First-principles data

We ran DFT-HSE06 on interstitial H near the SiO2/4H-SiC interfaces on both polar faces (model 3) (0.1 Å into the amorphous SiO2 from interface 2, the C face, (000-1), of 4H-SiC against SiO2, bonded to 1 C at charge +1, bonded to 1 Si at charge -1) (remark: one site in one model; a metastable level; this method missed its lab check) and found that its E(+1/0) − EV in terms of the 4H-SiC valence band edge is 3.04 eV, its (+1/0) level below EC of 4H-SiC is 0.09 eV, its defect level (+1/0) above EV of a-SiO2 is 5.67 eV and its trap level (+1/0) below EC of a-SiO2 is 1.80 eV.